Calculated properties

When SiClF3 adsorption on Ni-terminated δ-Ni2Si(100), axes ordered b < a < c is calculated with rev-vdW-DF2 (remark: this method missed its lab check on binding energies), the adsorption Gibbs free energy ΔG_ads(T, p) at T = 200 °C and p = 10 Pa, harmonic approximation is 0.70 eV, the adsorption Gibbs free energy ΔG_ads(T, p) at T = 300 °C and p = 10 Pa, harmonic approximation is 0.94 eV and the adsorption Gibbs free energy ΔG_ads(T, p) at T = 400 °C and p = 10 Pa, harmonic approximation is 1.17 eV. We ran RPBE//rev-vdW-DF2 on Rh(111) with adsorbed O2 (remark: the same calculation in rev-vdW-DF2 missed its lab check on binding energies; some starts fell apart, so it may be short-lived) and found that its adsorption Gibbs free energy ΔG_ads(T, p) at T = 200 °C and p = 10 Pa, harmonic approximation is 0.30 eV, its adsorption Gibbs free energy ΔG_ads(T, p) at T = 300 °C and p = 10 Pa, harmonic approximation is 0.54 eV and its adsorption Gibbs free energy ΔG_ads(T, p) at T = 400 °C and p = 10 Pa, harmonic approximation is 0.79 eV. When adsorbed SiCl2I2 on Si-terminated Mo3Si(110) is calculated with r2SCAN+rVV10//rev-vdW-DF2 (remark: the same calculation in rev-vdW-DF2 missed its lab check on binding energies), the adsorption Gibbs free energy ΔG_ads(T, p) at T = 200 °C and p = 10 Pa, harmonic approximation is -0.69 eV, the adsorption Gibbs free energy ΔG_ads(T, p) at T = 300 °C and p = 10 Pa, harmonic approximation is -0.41 eV and the adsorption Gibbs free energy ΔG_ads(T, p) at T = 400 °C and p = 10 Pa, harmonic approximation is -0.15 eV. We ran RPBE//rev-vdW-DF2 on NiCp(NO) adsorbed on Ni/Si-terminated NiSi(111) (remark: the same calculation in rev-vdW-DF2 missed its lab check on binding energies) and found that its adsorption Gibbs free energy ΔG_ads(T, p) at T = 200 °C and p = 10 Pa, harmonic approximation is 0.01 eV, its adsorption Gibbs free energy ΔG_ads(T, p) at T = 300 °C and p = 10 Pa, harmonic approximation is 0.29 eV and its adsorption Gibbs free energy ΔG_ads(T, p) at T = 400 °C and p = 10 Pa, harmonic approximation is 0.56 eV.